Simulation summary

Formula & Symmetry & Theory & Result \\
\hline
Ru$_{2}$Rb$_{3}$O$_{6}$ & R3 & r²SCAN & Rb 4p electron count per atom (filled states) 5.9; barycentre of the filled part of the Rb 4p band referenced to the valence band edge E$_{v}$ -10.84 eV; Ru 4d electron count per atom (filled states) 5.8; barycentre of the filled part of the Ru 4d band referenced to the valence band edge E$_{v}$ -3.98 eV; O 2p electron count per atom (filled states) 4.9; barycentre of the filled part of the O 2p band referenced to the valence band edge E$_{v}$ -3.59 eV \\
Al$_{2}$CuHf$_{6}$ & P-62m & r²SCAN & average interband ε₂ between 800 and 2500 nm 22 \\